Calculations on Si self-diffusion along the Σ11 (113)[1-10] symmetric tilt grain boundary in diamond-cubic Si (in the 0 charge state) with DD-PBE0 (remark: not checked against measurements) yield an energy barrier for migration of silicon self-interstitials parallel to [1-10] of 0.37 eV and an energy barrier for migration of silicon self-interstitials parallel to [33-2] of 0.42 eV.